r²SCAN+rVV10 run on uncovered (110) face of tungsten, surface W atom (bonded to 10 W, and to C and Ru of the adsorbate; 0.1 Å above the adsorbate-free surface's top heavy atom) beside intact adsorbed RuCp2, coverage = 0.88/nm2 (remark: partly dissociated, with a bond stretched by over 18%) finished: shortest W-W bond distance = 2.74 Å, maximum W–W bond length = 3.20 Å, surface–adsorbate W–C bond length = 2.78 Å, surface–adsorbate W–Ru bond length = 2.89 Å